Ti2MnRh in Fm-3m; DFT (r2SCAN); absorption of a small sphere in water (400 to 700 nm) 7.6 μm²/μm³; absorption of a small sphere in water (700 to 1350 nm) 2.5 μm²/μm³
orthorhombic PdCaBaSi3 in Fmmm; DFT (r2SCAN); absorption of a small sphere in water (400 to 700 nm) 15 μm²/μm³; absorption of a small sphere in water (700 to 1350 nm) 8.1 μm²/μm³